Simulation summary

We ran HSE06-D3(BJ)//r²SCAN+rVV10 on the reaction O-H* + MoO2Cl2 → O-MoO2Cl* + HCl at a full inhibitor layer of acetylacetone (enol) (bound by Hacac + OH* → C5H7O2* + H2O; 0.7 per nm²) on methylated amorphous SiO2 with 2.8 Si-CH3/nm² and 1.4 OH/nm² (model of SiOCH) (1.45 nm² cell) (remark: not checked against measurements; one patch of a glass that a learned potential made; the slab may have a lower form) and found that its saddle-point energy relative to the isolated reactants is 1.33 eV, its activation energy from the adsorbed state is 1.99 eV, its reaction energy with the products still adsorbed, referenced to the separated reactants is 0.19 eV and its E(separated products) − E(separated reactants) is 0.65 eV. When Ge_P in cubic In4AsP3 [P-43m, No. 215] (an ordered alloy) is calculated with DD-RSH-CAM, the closest germanium–indium distance, charge state 0 is 2.59 Å, the Δr(Ge) from the lattice site, q = 0 is 0.07 Å, the closest germanium–indium distance, charge state -1 is 2.57 Å and the Δr(Ge) from the lattice site, q = -1 is 0.00 Å.